3C-SiC (space group F-43m), Sc on C's site, charge +1, Sc relaxed off the site, like an interstitial beside a vacancy, no free-carrier scattering; PBEsol (partly with r2SCAN force constants) + T-matrix and Boltzmann transport (remark: the same calculation in r2SCAN missed its lab check on dopants that give free carriers; the defect's scattering is probably a little low; may not be converged in the phonon mesh; from a small supercell, whose images affect the defect strongly); κ_lat(300 K) at a defect concentration of 1×10¹⁷ cm⁻³ 480 W/mK; phonon heat conductivity for 1 × 10¹⁸ defects per cubic centimetre at room temperature 459 W/mK; phonon thermal conductivity at room temperature and a defect density of 1 × 10¹⁹ cm⁻³ 348 W/mK; phonon thermal conductivity at room temperature and a defect density of 1 × 10²⁰ cm⁻³ 174 W/mK
β-gallium sesquioxide, Ge_Ga center, Ga_tet site, +1 charge state, n_def = 1×10²⁰ cm⁻³, scattering by free carriers not included, isotropic average; PBEsol (partly with r2SCAN force constants) + T-matrix and Boltzmann transport (remark: the same calculation in r2SCAN missed its lab check on dopants that give free carriers; the defect's scattering is probably a little low); kL (T = 300 K, boundary scattering length 20 nm) 5.66 W/mK; kL (T = 300 K, boundary scattering length 100 nm) 9.21 W/mK; kL (T = 300 K, boundary scattering length 1000 nm) 13.8 W/mK
wurtzite AlN (space group P63mc), H on N's site, neutral, H relaxed off the site, like an interstitial beside a vacancy, 1e20 defects/cm³, averaged over directions; PBEsol (partly with r2SCAN force constants) + T-matrix and Boltzmann transport (remark: the same calculation in r2SCAN missed its lab check); kL (T = 300 K, boundary scattering length 20 nm) 26.8 W/mK; kL (T = 300 K, boundary scattering length 100 nm) 51.8 W/mK; kL (T = 300 K, boundary scattering length 1000 nm) 80.9 W/mK
boron nitride (BN) (space group F-43m, cubic), Si_N center, net charge -1 per defect, number density 1 x 10^20/cm^3, scattering by free charge carriers excluded; r2SCAN + T-matrix and Boltzmann transport (remark: this method missed its lab check on dopants that give free carriers); LTC at room temperature with the defect modelled solely by its mass difference ΔM 585 W/mK
IGZO (ZnInGaO4) (space group R3m, rhombohedral), Hf_Zn center, ordered cell, q = +2, no phonon-electron scattering, isotropic average; PBEsol (partly with r2SCAN force constants) + T-matrix and Boltzmann transport (remark: the same calculation in r2SCAN missed its lab check on dopants that give free carriers; the defect's scattering is probably a little low; the real, disordered material conducts heat much less well); κ_lat(300 K) at a defect concentration of 1×10¹⁷ cm⁻³ 23.2 W/mK; phonon heat conductivity for 1 × 10¹⁸ defects per cubic centimetre at room temperature 23.1 W/mK; phonon thermal conductivity at room temperature and a defect density of 1 × 10¹⁹ cm⁻³ 22.4 W/mK; phonon thermal conductivity at room temperature and a defect density of 1 × 10²⁰ cm⁻³ 18.4 W/mK; κ_lat(300 K) at a defect concentration of 1×10²¹ cm⁻³ 10.2 W/mK
alpha-Al2O3 (space group R-3c), In on Al's site, charge -2, In relaxed off the site, no free-carrier scattering, 1e20 defects/cm³; r2SCAN + T-matrix and Boltzmann transport (remark: this method missed its lab check on dopants that give free carriers; the defect's scattering is probably a little low; may not be converged in the phonon mesh); 300 K lattice thermal conductivity k⊥c 24.9 W/mK; κL ∥ c at room temperature 25.7 W/mK
diamond (carbon), Ti_i center, charge state q = 0; PBEsol (partly with r2SCAN force constants) + T-matrix and Boltzmann transport (remark: the same calculation in r2SCAN missed its lab check; rough, as it's largely extrapolated to long waves; from a small supercell, whose images affect the defect strongly); κ_lat(300 K) at a defect concentration of 1×10²¹ cm⁻³ 170 W/mK
wurtzite gallium mononitride, Ni_Ga center, defect conc. 1E20/cm³, zero charge, 3 unpaired e⁻; HSE06 (partly with r2SCAN force constants) + T-matrix and Boltzmann transport (remark: the same calculation in r2SCAN missed its lab check; leaves out scattering by the defect's spin or reorientation); 300 K lattice thermal conductivity k⊥c 225 W/mK; κL ∥ c at room temperature 218 W/mK
cubic boron monoarsenide, C_B center, electrically neutral, paramagnetic with 1 unpaired e⁻; PBEsol (partly with r2SCAN force constants) + T-matrix and Boltzmann transport (remark: the same calculation in r2SCAN missed its lab check; leaves out scattering by the defect's spin or reorientation; rough, as its electronic state depends on the k-points; sensitive to a small gap between the defect's levels); κ_lat(300 K) at a defect concentration of 1×10¹⁷ cm⁻³ 1250 W/mK; phonon heat conductivity for 1 × 10¹⁸ defects per cubic centimetre at room temperature 1170 W/mK; phonon thermal conductivity at room temperature and a defect density of 1 × 10¹⁹ cm⁻³ 769 W/mK; phonon thermal conductivity at room temperature and a defect density of 1 × 10²⁰ cm⁻³ 247 W/mK; κ_lat(300 K) at a defect concentration of 1×10²¹ cm⁻³ 82.5 W/mK
zinc-blende GaAs (space group F-43m), Mn on Ga's site, charge -1, 5 unpaired electrons, no free-carrier scattering; r2SCAN + T-matrix and Boltzmann transport (remark: this method missed its lab check on dopants that give free carriers; the defect's scattering is probably a little low; leaves out scattering by the defect's spin or reorientation); κ_lat(300 K) at a defect concentration of 1×10¹⁷ cm⁻³ 42.6 W/mK; phonon heat conductivity for 1 × 10¹⁸ defects per cubic centimetre at room temperature 42.4 W/mK; phonon thermal conductivity at room temperature and a defect density of 1 × 10¹⁹ cm⁻³ 40.8 W/mK; phonon thermal conductivity at room temperature and a defect density of 1 × 10²⁰ cm⁻³ 31.6 W/mK; κ_lat(300 K) at a defect concentration of 1×10²¹ cm⁻³ 15.9 W/mK
beta-trisilicon tetranitride, C_Si center, off-site C, q = -2, direction-averaged, carrier scattering not included; HSE06 (partly with r2SCAN force constants) + T-matrix and Boltzmann transport (remark: the same calculation in r2SCAN missed its lab check on dopants that give free carriers; the defect's scattering is probably a little low; this method makes the pure crystal's conductivity far too high); κ_lat(300 K) at a defect concentration of 1×10¹⁷ cm⁻³ 204 W/mK; phonon heat conductivity for 1 × 10¹⁸ defects per cubic centimetre at room temperature 202 W/mK; phonon thermal conductivity at room temperature and a defect density of 1 × 10¹⁹ cm⁻³ 182 W/mK; phonon thermal conductivity at room temperature and a defect density of 1 × 10²⁰ cm⁻³ 113 W/mK; κ_lat(300 K) at a defect concentration of 1×10²¹ cm⁻³ 47.2 W/mK